W (Im-3m), free-standing 1.12 nm thick (110) film, 5 atomic layers, with 7 H atoms/nm² adsorbed in an ordered layer on the top face, 300 K, current along [001] by PBEsol on rescaled r2SCAN geometries (remark: not checked against measurements) -> ballistic conductance per unit width 15.6 G₀/nm, conductance per unit cross-section in the ballistic limit 1.08 ×10¹⁵ S/m², specific ballistic conductance (G/A) divided by its bulk value 1.09, electrical conductivity normalized to the bulk value for the same constant relaxation time 0.785, fraction of the adsorbate-free film's ballistic conductance along the same lattice direction 0.842
niobium disilicide (NbSi2) (P6222, #180), unsupported (10-10) film with a thickness of 1.2 nm, made, 17 atomic layers, symmetric Si termination, as-cut d_12 = 0.66 Å to the subsurface Si layer, T = 300 K, I ∥ [0001] by PBEsol on rescaled r2SCAN geometries (remark: not checked against measurements) -> ballistic conductance per unit width 5.12 G₀/nm, conductance per unit cross-section in the ballistic limit 0.331 ×10¹⁵ S/m², specific ballistic conductance (G/A) divided by its bulk value 0.943, electrical conductivity normalized to the bulk value for the same constant relaxation time 0.395
zirconium disilicide (ZrSi2) (Cmcm, #63), unsupported (001) film with a thickness of 0.55 nm, made, 3-layer slab at 300 K, current in the [100] direction by RPBE on rescaled r2SCAN geometries (remark: not checked against measurements) -> G_ball/W (ΔE_F = -0.2 eV) 4.69 G₀/nm, G_ball/W (ΔE_F = -0.1 eV) 4.92 G₀/nm, G_ball/W (ΔE_F = +0.1 eV) 5.38 G₀/nm, G_ball/W (ΔE_F = +0.2 eV) 4.94 G₀/nm
Cu2Al3 (P-3m1, #164), unsupported (0001) film with a thickness of 1 nm, made, 10-atomic-layer slab, both surfaces Al-terminated, unrelaxed spacing of 0.95 Å to the subsurface Cu layer, T = 300 K, transport along [1-100] by RPBE on rescaled r2SCAN geometries (remark: not checked against measurements) -> ballistic conductance per unit width 10.7 G₀/nm, conductance per unit cross-section in the ballistic limit 0.816 ×10¹⁵ S/m², specific ballistic conductance (G/A) divided by its bulk value 1.32, electrical conductivity normalized to the bulk value for the same constant relaxation time 1.15
OsAl (Pm-3m, #221), unsupported (100) film with a thickness of 1.05 nm, made, 7 atomic layers, Al-terminated on both sides, T = 300 K, transport along [010] by RPBE on rescaled r2SCAN geometries (remark: not checked against measurements) -> G_ball/W (ΔE_F = -0.2 eV) 13.3 G₀/nm, G_ball/W (ΔE_F = -0.1 eV) 13.3 G₀/nm, G_ball/W (ΔE_F = +0.1 eV) 10.2 G₀/nm, G_ball/W (ΔE_F = +0.2 eV) 7.84 G₀/nm
cobalt monosilicide (CoSi) (P213, #198), unsupported (100) film with a thickness of 0.66 nm, made, 12 atomic planes, top and bottom Co/Si-terminated and truncated 0.87 Å above the next Co/Si plane, ordered Cl adatoms on the top face at a coverage of 5.2 nm⁻², 300 K, in-plane transport along the less conducting <100> axis by r2SCAN (remark: not checked against measurements; a lower magnetic state may have been missed; magnetic here, unlike the bulk, perhaps spuriously; functionals differ widely on its moments; very sensitive to the Fermi level) -> ballistic conductance per unit width 1.31 G₀/nm, conductance per unit cross-section in the ballistic limit 0.154 ×10¹⁵ S/m², specific ballistic conductance (G/A) divided by its bulk value 2.34, electrical conductivity normalized to the bulk value for the same constant relaxation time 2.41, majority-spin fraction of the ballistic conductance 73 %, fraction of the adsorbate-free film's ballistic conductance along the same lattice direction 0.407
tantalum disilicide (TaSi2) (P6222, #180), unsupported (10-11) film with a thickness of 0.78 nm, made, 20 atomic layers, symmetric Si termination, as-cut d_12 = 0.67 Å to the subsurface Si layer, T = 300 K, I ∥ [1-210] by RPBE on rescaled r2SCAN geometries (remark: not checked against measurements) -> G_ball/W (ΔE_F = -0.2 eV) 2.66 G₀/nm, G_ball/W (ΔE_F = -0.1 eV) 2.47 G₀/nm, G_ball/W (ΔE_F = +0.1 eV) 1.61 G₀/nm, G_ball/W (ΔE_F = +0.2 eV) 1.88 G₀/nm
hafnium nitride (HfN) (Fm-3m, #225), unsupported (100) film with a thickness of 0.9 nm, made, 4-layer slab at 300 K, current in the [011] direction by RPBE on rescaled r2SCAN geometries (remark: not checked against measurements) -> G_ball/W (ΔE_F = -0.2 eV) 10.4 G₀/nm, G_ball/W (ΔE_F = -0.1 eV) 11.9 G₀/nm, G_ball/W (ΔE_F = +0.1 eV) 13.4 G₀/nm, G_ball/W (ΔE_F = +0.2 eV) 14.2 G₀/nm
molybdenum disilicide (MoSi2) (I4/mmm, #139), unsupported (110) film with a thickness of 1.13 nm, made, 5 atomic layers thick, top surface covered by an ordered chlorine overlayer at 5.6 atoms nm⁻², T = 300 K, current ∥ [1-10] by r2SCAN (remark: not checked against measurements) -> G_ball/W (ΔE_F = -0.2 eV) 4.99 G₀/nm, G_ball/W (ΔE_F = -0.1 eV) 4.55 G₀/nm, G_ball/W (ΔE_F = +0.1 eV) 5.48 G₀/nm, G_ball/W (ΔE_F = +0.2 eV) 5.68 G₀/nm
hafnium disilicide (HfSi2) (Cmcm, #63), unsupported (110) film with a thickness of 1.89 nm, made, 32 atomic layers, symmetric Si termination, as-cut d_12 = 0.38 Å to the subsurface Si layer, T = 300 K, I ∥ [001] by RPBE on rescaled r2SCAN geometries (remark: not checked against measurements) -> ballistic conductance per unit width 6.01 G₀/nm, conductance per unit cross-section in the ballistic limit 0.243 ×10¹⁵ S/m², specific ballistic conductance (G/A) divided by its bulk value 0.567, electrical conductivity normalized to the bulk value for the same constant relaxation time 0.289
Ru2Al3 (I4/mmm), free-standing 2.86 nm thick (001) film, 20 atomic layers, both faces Al-terminated and cut 1.26 Å above the next Ru layer, 300 K, current along [010] by RPBE on rescaled r2SCAN geometries (remark: not checked against measurements) -> G_ball/W (ΔE_F = -0.2 eV) 21.0 G₀/nm, G_ball/W (ΔE_F = -0.1 eV) 19.1 G₀/nm, G_ball/W (ΔE_F = +0.1 eV) 16.7 G₀/nm, G_ball/W (ΔE_F = +0.2 eV) 15.6 G₀/nm
cobalt (Co) (P63/mmc, #194), unsupported (0001) film with a thickness of 0.79 nm, made, 4 atomic layers thick, top surface covered by an ordered oxygen overlayer at 9.6 atoms nm⁻², T = 300 K, current ∥ [11-20] by PBEsol (remark: not checked against measurements) -> G_ball/W (ΔE_F = -0.2 eV) 9.35 G₀/nm, G_ball/W (ΔE_F = -0.1 eV) 8.94 G₀/nm, G_ball/W (ΔE_F = +0.1 eV) 9.09 G₀/nm, G_ball/W (ΔE_F = +0.2 eV) 9.02 G₀/nm